Calculated properties

With TASK, we obtain for an O vacancy near the interface of amorphous Y2O3 on amorphous SiO2 (2.7 Å into the amorphous Y2O3 from interface 1, at a site bonded to 4 Y) (remark: one site in one model; a metastable level in HSE06; a nearby site is lower; a lower state of another sort isn't counted; the same calculation in HSE06 missed its lab check) a (+1/0) charge transition level above the a-Y2O3 VBM of 3.30 eV.